{"formula": "Rb4HCl3", "sg": "Cmmm", "case": "pressure: 4 GPa", "xc": "LDA", "atomic volume [A^3/atom]": 27.0}
{"formula": "Sr2MnO2Cl2", "sg": "I4/mmm", "case": "uniaxial strain ε = -1.6% along [001]", "xc": "PET-OMat-S (machine-learned potential)", "lowest zone-centre optic mode frequency (negative when imaginary) [cm-1]": 80.64}
{"formula": "InBN2", "sg": "P-4m2", "case": "+1.5% equibiaxial strain in (110)", "xc": "r2SCAN", "strain along the (110) plane normal [%]": -1.527}
{"formula": "ordered YAl0.5In0.5I4", "sg": "P-1", "xc": "rVV10", "E_f [eV atom⁻¹]": -1.36}
{"formula": "CGa4Cl6O", "sg": "R3m", "xc": "r2SCAN+D3(BJ)", "remark": "without LO-TO splitting", "highest-frequency Γ mode without LO–TO splitting [cm-1]": 2198}
{"formula": "half-Heusler ScPdSb", "sg": "F-43m", "case": "+0.5% biaxial strain in the (001) plane", "xc": "PBEsol", "atomic volume [A^3/atom]": 20.9}
{"formula": "MgLu2Ag", "sg": "Fm-3m", "xc": "r2SCAN+SOC", "density of states within about 0.2 eV of the Fermi energy [states/eV per atom]": 0.700, "Fermi-surface average of vF [10⁵ m/s]": 4.735}
{"formula": "CsAgHfF6", "sg": "P312", "xc": "PBEsol", "E_f [eV atom⁻¹]": -2.95}
{"formula": "Cs4I3F", "sg": "Pm-3m", "xc": "LDA", "atomic volume [A^3/atom]": 47.7}
{"formula": "WF3", "sg": "C2/m", "case": "under biaxial strain of +2.4% in the (001) plane, other dimensions fixed", "xc": "r2SCAN+rVV10", "average distance from each atom to its closest neighbor [Å]": 2.065, "d_min(W–first shell) [Å]": 2.064, "d_max from W to its first coordination shell [Å]": 2.067}
{"formula": "SnGe5SiC", "sg": "Pm", "xc": "PET-OMAD-S (machine-learned potential)", "bulk modulus B0 [GPa]": 78}
{"formula": "TaNb5N6", "sg": "P-6", "xc": "PET-OMat-S (machine-learned potential)", "bulk modulus B0 [GPa]": 295}
{"formula": "VSe2", "sg": "R3m", "xc": "PBEsol+DMFT", "largest local d moment surviving at long times in the paramagnet [μB]": 0.587, "max. instantaneous d moment [μB]": 1.873, "mass enhancement m*/m": 1.621}
{"formula": "CuNi2AuN", "sg": "P4/mmm", "xc": "r2SCAN", "lowest zone-centre optic mode frequency (negative when imaginary) [cm-1]": 125.2, "phonon contribution to the basal-plane electrical resistivity at 300 K [micro-ohm cm]": 27.77, "phonon-induced electrical resistivity in the c direction at 300 K [micro-ohm cm]": 67.11, "λe-ph": 0.540, "average distance an electron travels between collisions at 300 K [nm]": 6.720}
{"formula": "LaAgAs", "sg": "P6_3/mmc", "xc": "PBEsol", "E_f [eV atom⁻¹]": -0.83}
{"formula": "LuSnSbTe4", "sg": "R3m", "xc": "r2SCAN+rVV10", "E_f [eV atom⁻¹]": -0.66}
{"formula": "Ti5VNiPd", "sg": "Pmm2", "case": "under biaxial strain of +4.5% in the (100) plane, other dimensions fixed", "xc": "PET-OMat-S (machine-learned potential)", "energy difference ΔE with respect to the unstrained lattice [meV atom⁻¹]": 54.48, "average in-plane stress (tensile positive) [GPa]": 11.55}
{"formula": "Ga2PSb", "sg": "R3m", "xc": "HSE06", "calculated lowest direct bandgap [eV]": 0.286}
{"formula": "Pd6HfSn", "sg": "Fm-3m", "xc": "HSE06", "remark": "doubtful: it includes the strain energy of another functional's geometry", "E_f [eV atom⁻¹]": -0.85}
{"formula": "C49 HfSi2", "case": "+1.5% equibiaxial strain in (010)", "xc": "PBEsol", "remark": "without LO-TO splitting", "highest-frequency Γ mode without LO–TO splitting [cm-1]": 422}
{"formula": "Sc3HfTi2P6", "sg": "C2/m", "xc": "r2SCAN", "Ti-site bond length averaged over the 6 nearest neighbours [Å]": 2.541}
{"formula": "TmSc2O4I", "sg": "P4/mmm", "xc": "HSE06", "atomic volume [A^3/atom]": 16.0}
{"formula": "ordered Na0.5Li1.5BeTe0.5S1.5", "sg": "Cm", "xc": "PET-MAD-S 1.6 (machine-learned potential)", "highest zone-center phonon frequency of the computed cell [cm-1]": 609.2}
{"formula": "ScHfTi2O4", "sg": "P2/m", "xc": "WC", "remark": "doubtful: it includes the strain energy of another functional's geometry", "E_f [eV atom⁻¹]": -2.70}